Calculated properties

Formula  Space group  Case  Method  Remark  Result
Al₂Ni  -  (100)-oriented film, ~8 Å slab cut parallel to {100} of the tetragonal parent structure, with Si occupying the outermost Al sites  OFR2  doubtful  density of states within about 0.2 eV of the Fermi energy 0.347 states/eV per atom
Ga₂Sr₂Ge  C2/m, #12  neutral krypton interstitial, 30-atom simulation cell  HSE06  -  density of states within about 0.4 eV of the Fermi energy 0.293 states/eV per atom
Ba2InSbO6  Fm-3m  Ge substituting for In, 1 in 4  HSE06  doubtful: it includes the strain energy of another functional's geometry  substitution energy 1.6 eV
MoCaBa₂O₆(010)  C2/m, #12  5.9 Å thick  HLE17  -  electron affinity 3.6 eV
Sr3CaAg4  P4/mmm  neutral Sr vacancy (site 2 of 3), 32-atom cell, from the pure elements  SCAN+rVV10  doubtful: it includes the strain energy of another functional's geometry  formation energy E_f 1.7 eV
Ir2AlInO8  P-1  -  r2SCAN  -  mean atomic volume 11 Å³/atom
InB4PSb4  I-4  neutral Sb interstitial, 30-atom cell, from the pure elements  N12  doubtful: it includes the strain energy of another functional's geometry  formation energy E_f 3.5 eV
PdCuGa  I4mm  (100) surface, 7.7 Å film  r2SCAN  -  mean nearest-neighbour distance 2.511 Å; z_max − z_min of the slab's atomic positions 6.183 Å; closest atom–atom distance 2.426 Å